Calculated properties

[r2SCAN] indium(III) phosphide (InP) (F4̄3m), uniaxial tension along [111] superimposed on a constant hydrostatic pressure of 8 GPa, other stress components relaxed, stress and strain relative to the hydrostatic state: volume change (at 15% tensile strain) = 7.0 %, volume change (at 17.5% tensile strain) = 8.5 %, volume change (at 20% tensile strain) = 10.0 %, volume change (at 22.5% tensile strain) = 11.6 %, volume change (at 23.8% tensile strain) = 12.6 %, volume change (at 25% tensile strain) = 13.5 %
[r2SCAN] AlN (P63mc), ordered alloy with Ga on 1 of 4 Al sites, wurtzite structure, neutral Al3GaN4 cell of symmetry P3m1, Ga fills whole (0001) planes, in tension along [0001], other stresses relaxed: volume change (at 1% tensile strain) = 0.6 %, volume change (at 2.5% tensile strain) = 1.6 %, volume change (at 5% tensile strain) = 3.4 %, volume change (at 7.5% tensile strain) = 5.4 %, volume change (at 10% tensile strain) = 7.4 %, volume change (at 12.5% tensile strain) = 9.6 %